Calculated properties

Calculations on the point defect Kᵢ in B3 AlSb with HSE06 yield a minimum K–Al interatomic distance in charge state +1 of 2.86 Å. Calculations on a C atom (in C12H29HfN3; bonded to H, N and C) of the adsorbed product of the step O-Hf(NEt2)3* + H → O-Hf(NEt2)2(NEtCHMe)* + H2 (earlier: Hf(NEt2)4 binds at O-H and loses NEt2 as HNEt2) on α-cristobalite SiO₂(101) surface with 4.9 single silanol groups per nm² (θ = 0.61 nm⁻²) with PBEsol ΔSCF on r2SCAN+rVV10 geometries (remark: not checked against measurements; the product may have lower forms; about the mean of a spin-split line) yield a core-level C 1s binding-energy shift (relative to C bonded to 2 H, N and C in gaseous Hf(NEt2)4, a mean over 8 such atoms) of -0.72 eV. Calculations on the point defect Re_Al in ordered In₀.₂₅Al₀.₇₅P (P4̄3m) (alloy with ordered site occupancies) with HSE06 yield a minimum Re–P interatomic distance in charge state -1 of 2.32 Å and a displacement of Re from the lattice site in charge state -1 of 0.04 Å. Calculations on a hydroxyl's H at interstitial H (charge -1; with two electrons trapped on metals) in amorphous phase of InGaZnO₄ (270 K/ps quench) with r²SCAN (remark: such values missed their lab check, which had only other elements; a learned potential made the glass; some sites may ionize in a larger cell; some sites aren't minima in HSE06; most sites include a lasting rearrangement of the glass; most sites are probably less stable than at charge +1) yield an absolute ²H quadrupole coupling constant C_Q, averaged over the 6 sites where the attached O is coordinated by 2 In and 1 Zn of 0.225 MHz and an absolute ²H quadrupole coupling constant C_Q, averaged over the 5 sites where the attached O is coordinated by 1 In and 2 Zn of 0.263 MHz. With r²SCAN, we obtain for wurtzite AlN with 8.33% Zn and 8.33% Ti on the cation sublattice (film orientation (0001), biaxial strain +3%, one Al₄₀Zn₄Ti₄N₄₈ SQS, switching path: uniform, via layered hexagonal) (remark: not checked against measurements) a ferroelectric switching barrier of 169.9 meV per formula unit, an energy of the switched state referenced to the as-built state, dopants staying on the same sites of 2.9 meV per formula unit and a c-axis spontaneous polarization, half the polarization change on switching of 115.6 μC cm⁻². With HSE06, we obtain for the point defect Arᵢ in FeSi-type RuSi (P2₁3) (atoms exchanged with reservoirs of the pure elements) (remark: an unsure finite-size correction; a lower state may be missing; not checked against measurements) a defect formation energy at mid-gap of 12.98 eV, a favored charge state for the Fermi level at the gap center of 0.00 e, a formation energy (charge +2, Fermi level at VBM) of 12.41 eV, a formation energy (charge +1, Fermi level at VBM) of 12.67 eV and a formation energy (charge 0, Fermi level at VBM) of 12.98 eV. With rev-vdW-DF2, we obtain for the band of the C-H stretch of CH bonded to two C and two Mo (4 modes per cell) at the reacting site before the step C5H5* → C5H4* + H* (earlier: Cp is adsorbed alone) on clean Mo(110) (lateral cell size 1.1 nm²) (remark: such values missed their lab check in r2SCAN+rVV10) an intensity-weighted average harmonic wavenumber of 3041 cm⁻¹. With HSE06, we obtain for V_O–Zr_Y in C-type Y₂O₃ (energetically preferred configuration in each charge state) (remark: not checked against measurements) a transition level ε(0/+) measured from the VBM of 4.97 eV, a ∂(ε(+1/0) − E_VBM)/∂P of 16 meV/GPa and a pressure dependence of the (+1/0) level depth below EC, d(EC − ET)/dP of 13 meV/GPa.